Simulation summary

[MACE-MPA-0 (machine-learned potential)] PtIn6 (space group P4/mmm), Fe substituting for Pt, 1 in 4: substitution energy = 2.06 eV
[r2SCAN] Zn2Ti3O (space group P4132, No. 213), Cu_{Zn}, 1 of 8 replaced: substitution energy = 0.34 eV
[r²SCAN+SOC] Sn3Ti5 (space group P63/mcm, No. 193), Y_{Ti} (15-fold site), 1 of 20 replaced (remark: doubtful: it includes the strain energy of another functional's geometry): substitution energy = -0.46 eV
[PET-OMat-S (machine-learned potential)] In3Ag8Sr3 (space group C2/m, No. 12), Sn_{In} (next to 6 Ag and 2 In), 1 of 6 replaced: substitution energy = -0.03 eV
[r²SCAN+D3(BJ)-ATM+SOC] HgCuAgGeTe4 (space group I-4, No. 82), Ga_{Hg}, 1 of 5 replaced (remark: doubtful: it includes the strain energy of another functional's geometry): substitution energy = -0.02 eV
[MS1] InIr4Ti3 (space group P4/mmm, No. 123), Cd_{In}, 1 of 4 replaced (remark: doubtful: it includes the strain energy of another functional's geometry): substitution energy = 0.54 eV
[PBEsol] Co4RuNb (space group F-43m, No. 216), Zr_{Nb}, 1 of 4 replaced: substitution energy = -0.40 eV
[r2SCAN] thoreaulite (SnTa2O6), Fe_{Ta}, 1 of 8 replaced: substitution energy = 7.69 eV
[LDA] cadmium germanium phosphide chalcopyrite, Br_{P}, 1 of 16 replaced (remark: doubtful: it includes the strain energy of another functional's geometry): substitution energy = 0.45 eV
[SevenNet-l3i5 (machine-learned potential)] Al2O3 (space group Pbcn), Sb substituting for Al, 1 in 16: substitution energy = 6.87 eV
[MACE-MPA-0 (machine-learned potential)] ordered In0.25Al0.75P0.5As0.5 (space group P3m1, No. 156), Se_{P} (next to 1 Al and 3 In), 1 of 18 replaced: substitution energy = -0.33 eV
[PBEsol] V2CS (space group R-3m, No. 166), P_{S}, 1 of 7 replaced: substitution energy = 0.62 eV
[WC] RhY2Si2 (space group C2/m, No. 12), Pt_{Rh}, 1 of 6 replaced (remark: doubtful: it includes the strain energy of another functional's geometry): substitution energy = -0.27 eV
[r2SCAN] CuYSi (space group P63/mmc, No. 194), Zn_{Si}, 1 of 8 replaced: substitution energy = 1.44 eV
[HSE06] ordered Mg0.2Cd0.8S0.6Se0.4 (space group Cm, No. 8), Bi_{Cd} (next to 4 Se), 1 of 12 replaced (remark: doubtful: it includes the strain energy of another functional's geometry): substitution energy = 2.45 eV
[r²SCAN+SOC] Cu3SbSe4 (space group P-43m), P substituting for Se, 1 in 16 (remark: doubtful: it includes the strain energy of another functional's geometry): substitution energy = 0.67 eV
[LDA] Ni2PtSi3 (space group R3m, No. 160), Al_{Si} (site 1 of 3), 1 of 12 replaced (remark: doubtful: it includes the strain energy of another functional's geometry): substitution energy = -0.48 eV
[r2SCAN] GaB2P3 (space group P3m1, No. 156), Mg_{Ga} (site 1 of 2), 1 of 8 replaced: substitution energy = 0.17 eV
[HSE06] Bi2PdZr6 (space group P31m, No. 157), Cd_{Bi}, 1 of 6 replaced (remark: doubtful: it includes the strain energy of another functional's geometry): substitution energy = 1.59 eV
[PBEsol] Sr2SbSnAs (space group P-1, No. 2), Si_{As}, 1 of 6 replaced: substitution energy = 2.23 eV
[r2SCAN] B20 iron monosilicide, Sn_{Fe}, 1 of 16 replaced: substitution energy = 3.69 eV
[SevenNet-l3i5 (machine-learned potential)] AlPtHfLi (space group F-43m, No. 216), Cd_{Al}, 1 of 8 replaced: substitution energy = 0.79 eV
[PBEsol] AlCa2GeAs (space group P-1, No. 2), Pb_{As}, 1 of 6 replaced: substitution energy = 2.33 eV
[vdW-DF2] NiSrSi2 (space group R-3m, No. 166), Sb_{Si}, 1 of 16 replaced: substitution energy = 0.49 eV
[HSE06] Ta2NbVO10 (space group Amm2), Mo substituting for Ta (site 1 of 2), 1 in 4 (remark: doubtful: it includes the strain energy of another functional's geometry): substitution energy = 3.53 eV
[BLYP] rock-salt InP (space group Fm-3m), Ni substituting for In, 1 in 16 (remark: doubtful: it includes the strain energy of another functional's geometry): substitution energy = -0.16 eV
[PBEsol] CsCl-type CoTi, Pb_{Co}, 1 of 16 replaced: substitution energy = 2.47 eV
[r2SCAN] Ti4SrO8 (space group R-3m, No. 166), Hf_{Ti} (site 1 of 2), 1 of 8 replaced (remark: doubtful): substitution energy = -0.38 eV
[optB88-vdW] purple gold (AuAl2), vanadium atom occupying a gold lattice site, 1 of 8 replaced (remark: doubtful: it includes the strain energy of another functional's geometry): substitution energy = 2.47 eV
[LDA] alpha-PbO2-type germanium dioxide (space group Pbcn, No. 60), Au_{Ge}, 1 of 16 replaced (remark: doubtful: it includes the strain energy of another functional's geometry): substitution energy = 6.65 eV
[HSE06] In3Ni2 (space group P-3m1, No. 164), Ir_{Ni}, 1 of 12 replaced: substitution energy = -0.12 eV
[r²SCAN+rVV10] Co8ZrSc3 (space group R3m, No. 160), Cd_{Sc} (next to 12 Co, 1 Sc and 3 Zr), 1 of 9 replaced (remark: doubtful: it includes the strain energy of another functional's geometry): substitution energy = -3.71 eV